1. monoclinic HfO2 (space group P2_1/c, #14), pair made of Zr on the Hf site and a N interstitial, charge +2, spin 1/2, about C1 symmetry, nucleus: Hf with 7 O at 2.02 to 2.24 Å and 1 N at 2.59 Å, 2.59 Å from the atom with the most spin: PBEsol on HSE06 geometries integrated spin magnetization in the atom's Voronoi volume 0.004 electrons